With TASK on r²SCAN geometries, we obtain for the F-43m InAs host with scandium incorporated at 3.12% of the indium lattice positions (5.6×10²⁰ cm⁻³) (periodic impurity array (q = 0), undoped r2SCAN+rVV10 latt. params., w/o SOC) (remark: not checked against measurements) an rms electron–impurity matrix element times supercell volume at momentum transfer 0.90 Å⁻¹, 1.27 eV from the band edge of 110 eV Å³.
Calculations on wurtzite-type ZnO containing Sc at 8.33% of cation sites and charge-balancing cation vacancies at 4.17% of cation sites (unstressed, disorder represented by a single Zn42Sc4O48 quasirandom cell) with r²SCAN+rVV10 yield a cell volume normalized per cation site of 23.61 Å^3, an axial ratio c/a of 1.565 and a mean wurtzite u value of 0.3961.
With r²SCAN, we obtain for a Sc-on-Hf substitution in ordered Hf0.5Zr0.5O2 (space group P-1) (ordered phase of the alloy) (remark: this charge state isn't settled) a Bader charge of the Sc atom in charge state +2 of 2.10 e.
With HSE, we obtain for Si on Ga's site next to Zn on Ga's site in β-Ga2O3 (space group C2/m) (in its lowest form at each charge) (remark: not checked against measurements) a V_rel (q = 0) of -2.2 Å^3, a formation energy sensitivity to equibiaxial tensile strain in the (001) plane for the defect with charge 0, ∂E_form/∂ε of 23 meV/% and a strain derivative of the defect formation energy under uniaxial tension along [100], charge state 0 of 1 meV/%.
With r²SCAN, we obtain for the P-O pair (P_{In}–O_{P}) in indium(III) phosphide (InP) (charge +3, C3v symmetry, local vibrational mode: the 2nd highest of 5 found about its light atoms, 2-fold degenerate) a fractional contribution of the defect's phosphorus atom to the kinetic energy of the mode of 0.65, a fractional contribution of the defect's oxygen atom to the kinetic energy of the mode of 0.08, a max. E_kin(atom)/E_kin(mode) among the 3 P atoms at 2.28 Å from the defect P of 0.08, a fraction of the mode's kinetic energy on one P atom 2.28 Å from the defect P (2nd largest among 3 such atoms) of 0.08 and a mode kinetic energy fraction on the 3rd largest contributor of the 3 P neighbours 2.28 Å from the defect's P of 0.08.
Calculations on the band of the antisymmetric Mo-F stretch of F bonded to Mo (mixed with the motion of the slab's own bonds; 2 modes per cell) at the reacting site after the step N-H* + MoF6 → N-MoF5* + HF on β-Si3N4(0001) with NH2 and NH coverages of 6.0 and 6.0 nm⁻² (simulation cell of 1.5 nm²) with r²SCAN+rVV10 (remark: such values missed their lab check in r2SCAN+rVV10; other bonds also changed, which the equation doesn't show; the product may have lower forms; less sure, as it couples to atoms that were held) yield a harmonic freq. (intensity-weighted avg.) of 614 cm-1 and a harmonic wavenumber ν̃ of the deuterated analogue (D instead of H) of 620 cm-1.
With HSE, we obtain for the F-Ga pair (F_{i}–Ga_{Zr}) in monoclinic zirconium oxide (space group P2_1/c) (charge -1, spin 1/2, about C1 symmetry, nucleus: F with 3 Zr at 2.15 to 2.68 Å and 3 O at 2.38 to 2.45 Å, part of the defect, 2.38 Å from the atom with the most spin) (remark: this charge is never the stable one; in a test radical the isotropic part was over 25% off the all-electron value) an isotropic ¹⁹F hyperfine coupling constant of -7.25 MHz and an anisotropic ¹⁹F hyperfine constant b (A∥ = a + 2b) of -2.96 MHz.
Calculations on the 3rd TS of Si-O scission in SiO2 wet etching (etchant HF, water solvent, cluster model Si(OH)3-OSi(OH)3) (2 further explicit waters, etchant at 1 mol/L, associative path; at this point: Si-O breaks) with ωB97M-V/SMD//B3LYP-D4 yield a Wiberg index of the scissile Si–O bond to the leaving group of 0.23, an intrinsic atomic orbital partial charge on the central silicon atom of 1.96 e and an intrinsic atomic orbital (IAO) charge of the departing oxygen of -0.87 e.
Calculations on a Cl atom (bonded to 3 Ti of the surface) of reacted SiMe3Cl (split into C3H7Si (on Ti), 2 × H (on Ti) and Cl (on Ti)) on adsorbate-free Ti (0001) facet (surface coverage 0.84 nm⁻²) with RPBE ΔSCF on r²SCAN+rVV10 geometries (remark: not checked against measurements; other products may be lower) yield a core-level Cl 2p3/2 binding-energy shift (relative to Cl bonded to Si in gaseous SiMe3Cl, after adding the adsorbate-free surface's work function) of -1.38 eV.
With r²SCAN on HSE06 geometries, we obtain for a Li-on-Mg substitution in magnesia (MgO) (charge 0, spin 1/2, about C4v symmetry, nucleus: O with 5 Mg at 2.06 to 2.09 Å and 1 Li at 2.15 Å, 3.0 Å from the atom with the most spin, mean of 4 alike) (remark: HSE06, which gave the structure, may spread the hole too far) a CQ(¹⁷O) of -0.93 MHz and a ∫(ρ↑ − ρ↓) dV over the atom's Voronoi cell of 0.048 electrons.
Calculations on C on Si's site next to interstitial H in zinc-blende SiGe (space group F-43m) (an ordered alloy, net spin 1 μB at charge 0 and 0 μB at charge -1, in a metastable form at charge -1) with DD-r²SCAN + one-dimensional multiphonon theory with HSE06 coupling (remark: the same atoms are lower as another defect; from an extrapolated curve; other routes probably dominate; such values missed their lab check badly, and real capture can be far faster) yield a hole capture cross-section σp at 300 K via direct multiphonon emission, defect charge q = -1 before capture of 1.2e-20 cm².
With PW6B95-D3(BJ)//ωB97X-D3(BJ), we obtain for the gas-phase ligand exchange AlH(CH3)Cl + AlH3 → AlH2Cl + AlH2(CH3) (remark: not checked against measurements) an enthalpy change of the reaction at 298 K of 5.0 kJ/mol.